DFT results

ωB97M-V//ωB97X-D3(BJ) gives electron-impact ion-pair formation from gas-phase AlFCl2 giving AlFCl⁺ and Cl⁻ (remark: not checked against measurements) a thermochemical threshold at 0 K of 9.55 eV. PBE0-D3(BJ)//ωB97X-D3(BJ) predicts that the gas-phase dissociative electron attachment e⁻ + EtCOMe → CH3CH2C(O)CH2⁻ + H (parent molecule: 2-butanone) (remark: not checked against measurements) has a thermochemical threshold at 0 K of 2.31 eV. PBE0-D3(BJ)//ωB97X-D3(BJ) gives the gas-phase dissociative ionization e⁻ + SiI(NMe2)2 → SiI(NMe2)⁺ + NMe2 + 2 e⁻ (remark: not checked against measurements) a thermochemical threshold at 0 K of 10.15 eV. CCSD(T)//ωB97X-D3(BJ) predicts that the I-loss channel forming BiI⁻ in DEA to gaseous BiI2 (remark: not checked against measurements; a ground state's spin is unsure) has a thermochemical threshold at 0 K of -0.20 eV. PBE0-D3(BJ)//ωB97X-D3(BJ) gives the process InCl(NH3)(g) + e⁻ → In(NH3)(g) + Cl⁺(g) + 2e⁻ (remark: not checked against measurements) a thermochemical threshold at 0 K of 17.49 eV. CCSD(T)//ωB97X-D3(BJ) gives the gas-phase dissociative ionization e⁻ + TeF5 → TeF4 + F⁺ + 2 e⁻ (remark: not checked against measurements) a thermochemical threshold at 0 K of 19.05 eV. ωB97M-V//ωB97X-D3(BJ) gives the reaction IrH(CO)3(g) + e⁻ → IrH(CO)2⁺(g) + CO(g) + 2e⁻ (remark: not checked against measurements) a thermochemical threshold at 0 K of 9.86 eV. CCSD(T)//ωB97X-D3(BJ) predicts that the gas-phase dissociative electron attachment e⁻ + ZnEtCl → ZnEt⁻ + Cl (remark: not checked against measurements) has a thermochemical threshold at 0 K of 3.88 eV. ωB97M-V//ωB97X-D3(BJ) predicts that the gas-phase dissociative ionization e⁻ + InH3(PMe3) → InH2(PMe3)⁺ + H + 2 e⁻ (remark: not checked against measurements) has a thermochemical threshold at 0 K of 8.38 eV. PBE0-D3(BJ)//ωB97X-D3(BJ) predicts that the gas-phase dissociative electron attachment e⁻ + AlMe2(NEt2) → AlMe2⁻ + NEt2 (remark: not checked against measurements) has a thermochemical threshold at 0 K of 3.03 eV. PBE0-D3(BJ)//ωB97X-D3(BJ) predicts that the reaction SnClBr2(g) + e⁻ → SnClBr(g) + Br⁻(g) (remark: not checked against measurements) has a thermochemical threshold at 0 K of -1.77 eV. CCSD(T)//ωB97X-D3(BJ) gives the gas-phase dissociative electron attachment e⁻ + α-terpinene → C7H9⁻ (SMILES CC1=CC=[C]CC1) + iPr (parent molecule: 1-isopropyl-4-methyl-1,3-cyclohexadiene) (remark: not checked against measurements) a thermochemical threshold at 0 K of 3.34 eV. B2GP-PLYP-D3(BJ)//ωB97X-D3(BJ) predicts that the gas-phase dissociative electron attachment e⁻ + MoO2(Me-amd)2 → MoO(Me-amd)2 + O⁻ (Me-amd: N,N'-dimethylacetamidinato) (remark: not checked against measurements) has a thermochemical threshold at 0 K of 4.03 eV. CCSD(T)//ωB97X-D3(BJ) predicts that the Br-loss channel forming SnBr2⁻ in DEA to gaseous SnBr3 (remark: not checked against measurements) has a thermochemical threshold at 0 K of -0.36 eV. ωB97M-V//ωB97X-D3(BJ) predicts that the gas-phase dissociative electron attachment e⁻ + Al(SiH3)Cl → Al(SiH3) + Cl⁻ (remark: not checked against measurements) has a thermochemical threshold at 0 K of 0.12 eV. CCSD(T)//ωB97X-D3(BJ) predicts that the ionizing electron–Si(NCO)2 collision producing Si(NCO) + NCO⁺ + 2e in the gas phase (remark: not checked against measurements) has a thermochemical threshold at 0 K of 16.43 eV.